{"compound": "dried amorphous SiO2, with strained, exposed Si and 1.4 free OH per nm²", "system": "C atom (bonded to 2 H, C and Ru) of intact adsorbed (2,4-dimethylpentadienyl)(ethylcyclopentadienyl)ruthenium, coverage 0.69 per nm²", "method": "PBEsol ΔSCF on r2SCAN+rVV10 geometries", "remark": "not checked against measurements; one small patch, and a learned potential made the glass; the surface is metastable, as it has a lower form", "core-level C 1s binding-energy shift (relative to C bonded to 2 H, C and Ru in gaseous Ru(EtCp)(dmpd)) [eV]": 1.28}